Q: What does HSE06 on r2SCAN geometries give for a Zn atom (bonded to 4 O; 3.77 Å from the defect) at interstitial H (charge -1; as H on metal; nearest metals Ga at 1.6 Å, Zn at 2.0 Å, Ga at 2.6 Å, Zn at 3.1 Å and In at 3.2 Å) in amorphous InGaZnO4 of low density (5.53 g/cm³) (remark: such values missed their lab check; a learned potential made the glass; usually not the lowest form at this charge)?
A: The quadrupole coupling C_Q of ⁶⁷Zn is 14.3 MHz.